DFT results

Q: What does TM give for BiTa4S7 (Cm) (intermediate pair) (remark: doubtful: it includes the strain energy of another functional's geometry)?
A: The defect pairing energy (negative when pairing is favourable) is 0.052 eV.

Task: estimate the WC result for GaAl5Ni4Pt2 (I4mm) (dopants far apart) (remark: doubtful: it includes the strain energy of another functional's geometry).
Answer: defect pairing energy (negative when pairing is favourable) 0.170 eV

Task: estimate the HISS result for Pt4Rh5CuRu10 (Cm) (intermediate pair) (remark: doubtful: it includes the strain energy of another functional's geometry).
Answer: defect pairing energy (negative when pairing is favourable) -0.003 eV

Q: What does rev-vdW-DF2 give for Zn3Cd4SeS6 (C2) (closely spaced dopants) (remark: doubtful: it includes the strain energy of another functional's geometry)?
A: The defect pairing energy (negative when pairing is favourable) is 0.004 eV.

Task: estimate the PBEsol result for Ba7YAu2Ga2 (Imma) (far pair) (remark: doubtful).
Answer: defect pairing energy (negative when pairing is favourable) 0.162 eV

Task: estimate the r2SCAN+rVV10 result for Sn2W4TeS7Se4 (P1) (closely spaced dopants) (remark: doubtful: the reference from which the result counts may be unsound).
Answer: defect pairing energy (negative when pairing is favourable) 0.474 eV

Task: estimate the r2SCAN+D3(BJ)-ATM result for Pd4Ba2SbS7 (P1) (dopants far apart) (remark: doubtful: the reference from which the result counts may be unsound).
Answer: defect pairing energy (negative when pairing is favourable) -1.121 eV

Q: What does PBEsol give for Cu8FeBe7 (I4/mmm) (closely spaced dopants) (remark: doubtful)?
A: The defect pairing energy (negative when pairing is favourable) is -0.401 eV.

Q: What does SCAN+rVV10 give for Ir7SbSi10 (Pm) (intermediate pair) (remark: doubtful: it includes the strain energy of another functional's geometry)?
A: The defect pairing energy (negative when pairing is favourable) is -0.621 eV.

Q: What does PBEsol give for In4Zn4PO9 (Cm) (dopants far apart) (remark: doubtful: the reference from which the result counts may be unsound)?
A: The defect pairing energy (negative when pairing is favourable) is -0.757 eV.

Task: estimate the optPBE-vdW result for Ti6O11Cl (Cm) (far pair) (remark: doubtful: it includes the strain energy of another functional's geometry).
Answer: defect pairing energy (negative when pairing is favourable) 1.375 eV

Task: estimate the HISS result for Pd4Pt5FeMg4 (Cc) (dopants far apart) (remark: doubtful: it includes the strain energy of another functional's geometry).
Answer: defect pairing energy (negative when pairing is favourable) 0.277 eV